Computed values

* amine-functionalized monoclinic HfO<sub>2</sub>(001) (3.8 bridging NH<sub>2</sub> per nm², 3.8 bridging OH per nm²), band of the Hf-N stretch of NH bonded to two Hf and Mo (mixed with the antisymmetric Hf-O stretch of OH bonded to two Hf; bend of OH bonded to two Hf and Mo; one mode per cell) at the reacting site after the step N-H* + MoO2Cl2 → N-MoO2Cl* + HCl, supercell cross-section 1.1 nm²: r2SCAN+rVV10 (remark: such values missed their lab check in r2SCAN+rVV10; the product may have lower forms; less sure, as it couples to atoms that were held) vibrational frequency in the harmonic approximation 611 cm⁻¹
* bare (111) surface of cubic bixbyite In<sub>2</sub>O<sub>3</sub>, F atom (bonded to Mo, and to In of the surface; one of 2 alike) of intact adsorbed MoF6, at a coverage of 0.56/nm²: r2SCAN ΔSCF on r2SCAN+rVV10 geometries (remark: not checked against measurements; partly dissociated, with a bond stretched by over 18%; at best metastable, as a reacted form is lower; a bond of the surface opens) F 1s BE shift (reference: F attached to Mo in MoF<sub>6</sub> vapor) -4.06 eV, ΔBE_initial(F 1s) vs. F bonded to Mo in MoF<sub>6</sub>(g) -2.90 eV, final-state term of ΔBE(F 1s) vs. gas-phase MoF<sub>6</sub> (reference F bonded to Mo) -1.16 eV
* reaction Zr(CH3)(Cp)* → Zr(Cp)* + CH3* on Al-terminated D023-ZrAl3(110): harmonic transition-state theory on rev-vdW-DF2 (remark: this method missed its lab check on barriers) log₁₀ of the forward rate constant k<sub>f</sub> (s⁻¹) at 200 °C 8.3, log₁₀ of the forward rate constant k<sub>f</sub> (s⁻¹) at 300 °C 9.2, log₁₀ of the forward rate constant k<sub>f</sub> (s⁻¹) at 400 °C 9.9, log10(k<sub>rev</sub>/s⁻¹) at 300 °C, per site at unit coverages 7.2
* gas-phase dissociative ionization e⁻ + CrCp(CO)(NO) → CrCp(NO)⁺ + CO + 2 e⁻: PBE0-D3(BJ)//ωB97X-D3(BJ) (remark: not checked against measurements; a ground state's spin is unsure) thermodynamic threshold energy at 0 K 8.32 eV
* amorphous gallium-zinc oxide (5:1 Ga:Zn), O atom (bonded to 2 Ga and 1 Zn; 3.71 Å from the defect) at interstitial H (charge +1; as a hydroxyl; nearest metals Ga at 2.3 Å, Zn at 2.3 Å, Ga at 2.6 Å, Ga at 2.7 Å and Ga at 2.8 Å): r²SCAN (remark: not checked against measurements; a learned potential made the glass; includes a lasting rearrangement of the glass; without the cell's charged background, about 0.2 eV higher per unit of positive charge; with the core hole its sign may differ) initial-state chemical shift of the O 1s binding energy from its mean in the defect-free film 0.13 eV, defect-induced initial-state shift in the O 1s binding energy of the same atom 0.51 eV
* cleavage of the Si–Si bond in the Si cluster model Si(OH)<sub>3</sub>-SiH<sub>2</sub>SiH<sub>3</sub> by aqueous F⁻, microsolvated by 3 extra waters, 1 mol/L etchant, associative route: ωB97M-V/SMD//B3LYP-D4 (remark: this method missed its lab check) ΔG‡ at 25 °C (maximum rise in G from the reactants or any prior minimum) 39.1 kJ mol⁻¹, log10 of the reaction rate per bond in 1/s from the Eyring equation at 25 °C with 1 M etchant 5.9, log10 of the bimolecular Eyring rate constant per bond (L mol⁻¹ s⁻¹, 25 °C, dilute limit) 5.9
* reaction ScCp3* → Sc(cyclo[CCHCHCHCH])Cp2* + H* on Al/Sc-terminated Al3Sc(111) precovered with 2.5 (Cp) per nm², cell cross-section 2.03 nm^2: harmonic transition-state theory on RPBE//rev-vdW-DF2 (remark: the surface itself rearranges; any barrier to entering the layer is left out; only an estimate, as no saddle converged; may be too fast, as any rise to the separated fragments isn't counted) log10 of the probability of reaction per impinging gas molecule at 300 °C, provided the layer does not block it -20.2
* Nb monomer at an A step (square microfacet) on Os(0001): transition-state theory on PBEsol with r2SCAN+rVV10's prefactor (remark: the same calculation in r2SCAN+rVV10 missed its lab check on barriers) step-edge diffusion hop rate per path along the lower side of the step at 25 °C 2.1e-07 s⁻¹, step-edge diffusion hop rate per path along the lower side of the step at 100 °C 0.0016 s⁻¹, step-edge diffusion hop rate per path along the lower side of the step at 250 °C 44 s⁻¹, step-edge diffusion hop rate per path along the lower side of the step at 400 °C 12000 s⁻¹
* O-deficient site (V_O) with 2 F added, close to the a-HfO<sub>2</sub>/a-Al<sub>2</sub>O<sub>3</sub> interface, 0.1 angstroms inside the Al<sub>2</sub>O<sub>3</sub> (amorphous) from interface 1: HSE06 (remark: one site in one model; the defect moves or rebonds away from this site; a lower structure may be missing; includes a wider rearrangement of the stack; its depth differs with its charge; not checked against measurements) E<sub>B</sub> (bound if positive) relative to 2 separate interstitial F atoms at 5.2 Å in a-HfO<sub>2</sub>, for E<sub>F</sub> = E<sub>VBM</sub>(a-HfO<sub>2</sub>) 3.28 eV, BE (positive if bound) vs. 2 separate interstitial F 5.2 Å into a-HfO<sub>2</sub>, E<sub>F</sub> at the a-HfO<sub>2</sub> gap centre 0.59 eV
* tetragonal ZrSiO<sub>4</sub> (space group No. 141), Y<sub>Zr</sub>–P<sub>Si</sub> center, most stable geometry for each charge state: r²SCAN (remark: not checked against measurements) minimum principal component of the elastic dipole tensor for q = 0 (positive = expansive) 4.9 eV, P<sub>2</sub> (q = 0), elastic dipole tensor eigenvalue with P<sub>1</sub> ≤ P<sub>2</sub> ≤ P<sub>3</sub> (positive for expansion) 9.6 eV, largest eigenvalue of the defect force-dipole tensor at charge 0 (positive when the defect expands the lattice) 9.6 eV
* hydroxylated α-Al<sub>2</sub>O<sub>3</sub>(0001) slab bearing 15.3 bridging OH per square nanometer of surface, band of the C-H stretch of CH bonded to two C and Ru (the higher in wavenumber of 2 such; one mode per cell) at the reacting site after the step Ru(chd)(CO)3 → Ru(chd)(CO)2* + CO (chd = 1,3-cyclohexadiene), supercell cross-section 1.4 nm²: r2SCAN+rVV10 (remark: not checked against measurements; the product may have lower forms) IR intensity per cell with the field normal to the surface 0.5 km/mol
* low quartz (SiO<sub>2</sub>), point defect Te<sub>O</sub>, charge +1, spin 1/2, about C1 symmetry, nucleus: O with 2 Si at 1.62 to 1.63 Å, 3.12 Å from the atom with the most spin: HSE06 p-projected spin magnetization within the atom's PAW sphere 0.024 electrons
* one extra Ge atom in carbon-doped silicon oxide (SiCOH) with a 1:3 methyl-to-Si ratio, defect charge +1, E<sub>F</sub> at mid-gap, mean over cells (lowest-energy site in each): HSE06 on r2SCAN geometries (remark: not checked against measurements; the glass is a bond-switching model) formation energy with μ_Ge set to the energy of an isolated Ge atom -0.69 eV
* an O vacancy with added N near the interface of amorphous HfO2 on amorphous In2O3, 2.0 Å into the amorphous HfO2 from interface 1: TASK (remark: one site in one model; a metastable level in HSE06; includes a wider rearrangement of the stack; the same calculation in HSE06 missed its lab check) +2/+1 CTL referenced to the VBM of amorphous In<sub>2</sub>O<sub>3</sub> 1.14 eV, +1/0 CTL referenced to the VBM of amorphous In<sub>2</sub>O<sub>3</sub> 1.95 eV
* normal Si–N bond at the polar-face nitrided SiO<sub>2</sub>/4H-SiC interfaces, 1.2 Å into the 4H-SiC from interface 2, the C face, (000-1), of 4H-SiC against nitrided SiO2, total charge 0, reaction: Si-N + H2 → Si-H + H-N: RPBE + transition-state theory with a kT/h prefactor (remark: one path at one site in one model; not checked against measurements) log10 k<sub>f</sub> (k<sub>f</sub> in s⁻¹, ZPE-corrected) at 125 °C -9.9, log10 k<sub>f</sub> (k<sub>f</sub> in s⁻¹, ZPE-corrected) at 400 °C -0.3, log10 k<sub>r</sub> (s⁻¹, ZPE-corrected, T = 125 °C) 7.4, log10 k<sub>r</sub> (s⁻¹, ZPE-corrected, T = 400 °C) 9.9
* tetragonal HfSiO<sub>4</sub> (space group No. 141), point defect Co<sub>Hf</sub>, charge +1, spin 3, about C1 symmetry, nucleus: O with 1 Si at 1.62 Å, 1 Co at 2.03 Å and 1 Hf at 2.11 Å, 2.03 Å from the atom with the most spin: HSE06 (remark: a lower, rearranged state exists; the ground state is unsure) p-projected spin magnetization within the atom's PAW sphere 0.125 electrons
* Si<sub>3</sub>N<sub>4</sub>(10-10) (β phase, NH<sub>2</sub>: 4.5 nm⁻², NH: 4.5 nm⁻²), O atom (in CHO2; bonded to C, and to Si of the surface) of the adsorbed product of the step NH2* + HCOOH → O2CH* + NH3, at a coverage of 0.76/nm²: PBEsol ΔSCF on r2SCAN+rVV10 geometries (remark: its lab check passed, but had no case like this; the product may have lower forms) E<sub>B</sub>(O 1s) (adsorbate-free surface E<sub>vac</sub> = 0, calibrated to one experimental line) 537.21 eV
* fully H-terminated diamond(111), one H per top-layer C, Cl atom (in ClMoO2; bonded to Mo) of the adsorbed product of the step C-H* + MoO2Cl2 → C-MoO2Cl* + HCl, at a coverage of 1.14/nm²: r2SCAN ΔSCF on r2SCAN+rVV10 geometries (remark: not checked against measurements; the product may have lower forms; less sure, as electrons probably drifted into a level that the hole pulls down) Cl 2p3/2 BE shift (reference: Cl attached to Mo in MoO<sub>2</sub>Cl<sub>2</sub> vapor) -3.12 eV, final-state term of ΔBE(Cl 2p3/2) vs. gas-phase MoO<sub>2</sub>Cl<sub>2</sub> (reference Cl bonded to Mo) -1.67 eV
* 3C-SiC (space group No. 216), Al<sub>Si</sub>–Al<sub>Si</sub> center, most stable geometry for each charge state: HSE06 (remark: not checked against measurements) (0/−) CTL above the VBM 0.15 eV, pressure coefficient of the (0/-1) transition level relative to the valence band maximum 1 meV/GPa, d(E<sub>C</sub> − E<sub>T</sub>)/dp, 0/-1 level -4 meV/GPa
* amorphous In-Ga oxide (In:Ga = 3:1), O atom (bonded to 3 In and 1 Ga; 3.46 Å from the defect) at interstitial H (charge -1; as H on metal; nearest metals In at 1.9 Å, In at 1.9 Å, In at 2.4 Å, In at 3.1 Å and In at 3.2 Å): LAK on r2SCAN geometries (remark: such values missed their lab check; a learned potential made the glass; usually not the lowest form at this charge; the sign means little, as η is near 1) oxygen-17 quadrupolar coupling C_Q 0.88 MHz
* hexagonal Pd<sub>2</sub>Si (space group No. 189), Fe<sub>2</sub>P-type, uniaxial tension along [10-10], other stress components relaxed: r²SCAN (remark: not checked against measurements; in r2SCAN an instability sets in before the peak) engineering tensile strain at peak stress 50 %
* InGaZnO<sub>4</sub> in a low-density amorphous state at 5.24 g/cm³, In atom (neighbours O at 2.09, 2.09, 2.15, 2.15 and 2.25 Å; nearest metal Ga at 2.88 Å; 4.61 Å from the defect) at an O vacancy holding one H (charge 0; as H on metal; the missing O was bonded to 2 In and 2 Zn; nearest metals Zn at 1.8 Å, Zn at 2.0 Å, Ga at 3.3 Å, In at 3.3 Å and In at 3.4 Å): LAK on r2SCAN geometries (remark: a learned potential made the glass; it may ionize in a larger cell; this form is never the stable one in HSE06) s-orbital spin population in the atom's PAW sphere 0.002 electrons, p-projected spin density integrated over the atomic PAW sphere -0.002 electrons, d-projected spin population within the atomic PAW sphere 0.002 electrons
* NH3 adsorbed on Rh(211) precovered with 1.7 (EtCp) per nm², 1.78 nm² cell: rev-vdW-DF2 (remark: this method missed its lab check on clean surfaces; the clean surface's cell may differ in width) change in adsorption energy relative to the clean surface (positive = weaker binding) 0.22 eV
* dissociation of adsorbed Si<sub>2</sub>H<sub>6</sub> into 2 SiH<sub>3</sub>* on Si-terminated CoSi<sub>2</sub>(111) precovered with 6.3 CH<sub>2</sub>CHCH<sub>2</sub> nm⁻², cell cross-section 1.12 nm^2: RPBE//rev-vdW-DF2 (remark: the surface itself rearranges; the search may have missed a lower arrangement of the layer; no saddle, and the path may rise further; the reactant is unbound in this method, so this means little) E<sub>max</sub>(proposed path) − E(adsorbed reactant) 2.93 eV
* unsaturated bond on a Si atom bonded to three C atoms, close to the interface of Al<sub>2</sub>O<sub>3</sub> on 4H-SiC(0001), 0.9 Å into the 4H-SiC from interface 1, the Si face, (0001), of 4H-SiC against Al2O3, total charge 0, reaction: Si-H + H′2 → Si-H′ + HH′: HISS (remark: one path at one site in one model; the same calculation in HSE06 missed its lab check) initial-state energy E<sub>IS</sub> referenced to the isolated neutral passivated dangling bond and H<sub>2</sub>(g) 1.14 eV, TS energy vs. isolated neutral passivated site + H<sub>2</sub>(g) 3.20 eV, final-state energy minus the summed energies of the separate neutral passivated site and gas-phase H<sub>2</sub> molecule 1.15 eV
* gallium-doped ZrO<sub>2</sub> in the polar Pca2_1 phase, Ga on 12.5% of cation sites with compensating V_O on 3.12% of O sites, coherent with the (111) plane of the polar phase at 0% biaxial strain, in its own most stable orientation, one SQS supercell (Zr<sub>28</sub>Ga<sub>4</sub>O<sub>62</sub>): HSE06 on r2SCAN+rVV10 geometries (remark: not checked against measurements; the best-oriented polar phase is strongly distorted) theoretical band gap (counting any defect levels) 5.4 eV
* CHC* → CH* + C* on N-precovered Ir(111) (5.8 N/nm²), cell cross-section 1.03 nm^2: rev-vdW-DF2 C–C separation in the transition state of the bond undergoing scission 1.99 Å, imaginary frequency of the transition state (magnitude, rigid slab) 516 cm⁻¹, transition-state net Bader charge of the adsorbate -0.52 e, zero-point energy correction to the forward activation energy -0.05 eV
* isolated slab with 6 metal-atom layers built from bulk ferroelectric Pca21 Hf<sub>0.5</sub>Zr<sub>0.5</sub>O<sub>2</sub> in the (010) orientation, polar axis c, Hf and Zr in alternate planes, 2×1 cell, bare, doped with 1 Ti for Hf per 53 Å² cell, dopants in the second cation layer: r2SCAN+rVV10 (remark: this method missed its lab check) segregation energy relative to the slab center (negative = favorable) -0.364 eV per Ti
* aqueous reaction SiH(OH)<sub>2</sub>-NHSiH<sub>3</sub> + F⁻ + NH<sub>4</sub>⁺ (Si–N cleavage, silicon nitride cluster model), microsolvated by 3 additional H2O, c(preassociated etchant) = 1 mol/L, associative path: ωB97M-V/C-PCM//B3LYP-D4 (remark: this method missed its lab check; the change with temperature is unreliable; ωB97M-V's Si-N barriers are far below those from measured etch rates) base-10 logarithm of the per-bond Eyring rate in s⁻¹ at 80 °C and a pre-associated etchant concentration of 1 mol L⁻¹ 3.4
* gadolinium-doped HfO<sub>2</sub> in the polar Pca2_1 phase, Gd on 6.25% of cation sites with compensating V_O on 1.56% of O sites, (001) film, 0% biaxial strain, Hf<sub>30</sub>Gd<sub>2</sub>O<sub>63</sub> SQS cell, homogeneous polarization switching with polar and spacer layers interchanged: r²SCAN (remark: the same calculation in r2SCAN+rVV10 missed its lab check; real films switch at far lower fields) E<sub>c</sub> (intrinsic, max. path slope, forward) 16.0 MV/cm, intrinsic coercive field from max. dE/dP along the path, backward switching 16.1 MV/cm
* aqueous etch step in which OH⁻ breaks the Si-O bond of the Sn-silicate cluster Si(OH)<sub>3</sub>-OSn(OH)<sub>3</sub>, microsolvated by 3 extra waters, 1 mol/L etchant, associative route: PBE0-D3(BJ)/SMD//B3LYP-D4 (remark: this method missed its lab check; includes the metal's uptake of water; the metal may hold too few waters; forms with a further bridge, which can be much lower, were left out) ΔG<sub>RC</sub> relative to isolated reactants (T = 25 °C) -90.2 kJ mol⁻¹, G<sub>rel</sub> of the Si–O bond-forming, H-transfer transition state TS1 (25 °C, zero at separated reactants) -15.8 kJ mol⁻¹, ΔG<sub>IM</sub> relative to the sum of the isolated reactants (adduct intermediate, T = 25 °C) -37.9 kJ mol⁻¹, G<sub>rel</sub>(TS2) at 25 °C (Si–O bond rupture, isolated reactants = 0) -28.0 kJ mol⁻¹, ΔG of the product complex vs. separated reactants (25 °C) -78.0 kJ mol⁻¹
* NiSi<sub>2</sub>(111)/TiN(111) coincidence interface with Si and N terminations respectively, Sb on a Si site, 1 solute per 0.88 nm², 7:12 surface unit cell match, twist angle 10.9°, TiN strain -2.8% and -2.8%: r²SCAN (remark: not checked against measurements; an idealized interface, with no sites tried inside the TiN; the fracture surfaces are metastable; the conductor would break within itself first) energy of segregation to the TiN free surface created by fracture, from a substitutional site in bulk NiSi<sub>2</sub> (negative if exothermic) -3.32 eV